First-principles data

aq. reaction producing NH3 + ZrF(OH)3 from HF + Zr(OH)3(NH2), un-ionized molecules at 1 M in pure water, without explicit solvation by r2SCAN-D4/SMD//B3LYP-D4 (remark: checked against only a few measurements; the continuum hydrates HF too weakly) → Gibbs free energy of reaction at 25 °C -119.2 kJ mol⁻¹
charge-compensated Al/Ce co-doped polar orthorhombic HfO2 (Pca2_1) with Al on 12.5% and Ce on 6.25% of cation sites and vacancies on 3.12% of O sites, stress-free, one Hf26Al4Ce2O62 SQS, monodomain, 1 = long axis, 3 = polarization direction with fluorite as the nonpolar reference by GGA-PBEsol (remark: not checked against measurements) → C11 315 GPa, C22 342 GPa, C33 336 GPa, C23 113 GPa, C13 96 GPa, C12 123 GPa
free-standing (110) slab of tetragonal (P42/nmc) Hf0.5Zr0.5O2 with 6 cation layers, Miller indices referred to a 3.6 × 3.6 × 5.2 Å cell, alternating Hf and Zr planes, 2 O each replaced by 2 F per surface per 26 Å² cell by HSE06 on r2SCAN+rVV10 geometries (remark: not checked against measurements; it may have no barrier to the lower form; only metastable; the k-mesh can miss a band edge) → electron affinity (EA) based on the bulk conduction band edge, averaged over the top and bottom surfaces 3.15 eV
an isolated pair of neutral C and Nb atoms, lowest electronic state found, spin-unrestricted by scalar-relativistic r2SCAN → net number of unpaired spins at a separation of 0.4 Å 3, net number of unpaired spins at a separation of 0.45 Å 3, net number of unpaired spins at a separation of 0.5 Å 3, net number of unpaired spins at a separation of 0.6 Å 3, net number of unpaired spins at a separation of 0.7 Å 3, net number of unpaired spins at a separation of 0.8 Å 3
a free-standing (011) film of 8 cation layers cut from polar orthorhombic (Pca21) HfO2, polar axis c, with 1 × (O replaced by NH) on each face per 37 Å² cell by LDA on r2SCAN+rVV10 geometries (remark: not checked against measurements; it may have no barrier to the lower form; sensitive to the arrangement of H; only metastable) → vacuum level on the side the polarization points toward minus that on the opposite side -1.18 eV
CO2 adsorbed on Ru(10-11) by optB88-vdW//rev-vdW-DF2 (remark: the same calculation in rev-vdW-DF2 missed its lab check on binding energies) → G_ads (harmonic), 10 Pa, 200 °C 0.38 eV, G_ads (harmonic), 10 Pa, 300 °C 0.63 eV, G_ads (harmonic), 10 Pa, 400 °C 0.87 eV
Ga2O3 in C2/m, #12, isostructural with β-Ga2O3, a > c > b, 104° between a and c, [001] tensile strain under uniaxial stress conditions by RPBE → true stress at 11.2% tensile strain 17.9 GPa, true stress at 11.6% tensile strain 17.9 GPa
bare, unpassivated (110) RuAl, Cl atom (bonded to Mo, and to Ru of the surface; one of 4 alike) of intact adsorbed MoCl5, surface coverage 1.00 nm⁻² by r2SCAN+rVV10 (remark: at best metastable, as a reacted form is lower) → r(Cl-Mo) 2.45 Å, bond length between adsorbate Cl and surface Ru 2.37 Å, vertical distance above the highest heavy atom of the adsorbate-free surface 2.5 Å
the gas-phase dissociative ionization e⁻ + NBr2 → NBr + Br⁺ + 2 e⁻ by PBE0-D3(BJ)//ωB97X-D3(BJ) (remark: not checked against measurements) → Eth (thermochemical, 0 K) 13.37 eV
AlN(0001), with NH2 on three in four of the top Al atoms and NH3 on the rest, reaction N-H* + Si(nPr)(OMe)3 → N-Si(nPr)(OMe)2* + MeOH (Si(nPr)(OMe)3 = trimethoxy(propyl)silane), 1.00 nm² cell by ωB97M-V//r2SCAN+rVV10 (remark: not checked against measurements; the polar slab has an unscreened field) → ΔE, separated reactants → adsorbed products 0.16 eV, overall energy change of reaction from isolated reactants to isolated products 0.61 eV, energy of the separated products relative to the separated reactants, with surface annealing 0.38 eV, reaction energy for desorption of the gaseous product 0.45 eV
silicon-rich hydrogenated amorphous silicon nitride (SiN:H) with 13% H (modelled as Si52N56H16), reaction Si-H + HF → Si-F + H2 of one molecule with one Si-H bond, at one 1.47 Å bond picked as typical, with the attacked Si bonded to 1 H and 3 N, and the leaving H to 1 Si by r2SCAN+rVV10 (remark: barely checked against measurements; the glass is a bond-switching model; probably about 0.2 eV too low, to judge by coupled cluster on molecules) → energy of the transition state with respect to the separated reactants (free molecule and glass) 1.05 eV, energy barrier relative to the most stable pre-reaction complex at the bond 0.90 eV
amorphous SiO2 with 4.1 OH per nm², band of the bend of OH bonded to Si (mixed with the Si-O stretch of OH bonded to Si; motion of the slab's own bonds; the 3rd highest in wavenumber of 3 such; one mode per cell) at the reacting site before the step O-H* + O-SiMe2(NMe2)* → (O)2SiMe2* + HNMe2 (earlier: SiMe2(NMe2)2 binds at O-H and loses NMe2 as HNMe2), 1.5 nm² cell by r2SCAN+rVV10 (remark: not checked against measurements; one small patch, and a learned potential made the glass) → infrared band strength per cell for out-of-plane polarisation 0.0 km/mol